Calculated properties

When a sheet of Ga4Se3S [Cm] (1 layer) is calculated with rev-vdW-DF2 (remark: doubtful), the hole effective mass m_h* harmonically averaged over directions is 3.010 m0. We ran HISS on Se substituting for Te in Sc3PTe [P21/m] (1 in 6) and found that its mean density of states in a window of roughly ±0.4 eV centred on E_F is 0.502 states/eV per atom. When Co6AlGe [P4/mmm] is calculated with PBEsol, the cell length a is 3.961 angstrom and the cell length c is 5.608 angstrom. When YSc₂AlO₆ [R3, No. 146] is calculated with r²SCAN0, the theoretical largest spacing between adjacent energy levels near the Fermi level is 7.429 eV and the theoretical ε(lowest unoccupied) − ε(highest occupied) is 7.429 eV. We ran HSE06+D3(BJ) on HfZr₂NbTe₈ [P-1, No. 2] and found that its mean density of states in a window of roughly ±0.4 eV centred on E_F is 0.343 states/eV per atom. When substitutional magnesium on the indium site in AgZnIn [P3m1, No. 156] (on 1 of 9 sublattice sites) is calculated with v2-sregTM (remark: doubtful), the mean density of states in a window of roughly ±0.4 eV centred on E_F is 0.305 states/eV per atom. When a (100)-oriented Ru₂CoNiAl₄ surface [I4/mmm, No. 139] (4.2 Å thin film) is calculated with HISS (remark: doubtful: it includes the strain energy of another functional's geometry), the γ_surf is 2.57 J/m2. We ran r2SCAN on Bi substituting for Si (site 1 of 3) in PtNi2Si3 [R3m] (1 in 12) and found that its mean density of states in a window of roughly ±0.4 eV centred on E_F is 0.383 states/eV per atom. When AlGa₃Te₁₀ [Cm, No. 8] is calculated with LDA (remark: doubtful: it includes the strain energy of another functional's geometry), the ΔH_f is -0.21 eV atom⁻¹. When substitutional molybdenum on the germanium site (site 1 of 3) in IrGe₄ [P3₁21, No. 152] (on 1 of 24 sublattice sites) is calculated with HSE06 (remark: doubtful: it includes the strain energy of another functional's geometry), the ΔE_sub is 1.20 eV. We ran LDA on a (100)-oriented LaAuInGa₂ surface [Imm2, No. 44] (4.3 Å thin film) (remark: doubtful: it includes the strain energy of another functional's geometry) and found that its γ_surf is 1.12 J/m2. When a slab model of the (110) surface of CaYPt₂ (slab thickness of about 10 Å, indexed in the ordered cell, Ca atoms nearest the surface replaced with Sc) is calculated with r2SCAN, the mean density of states in a window of roughly ±0.2 eV centred on E_F is 0.528 states/eV per atom.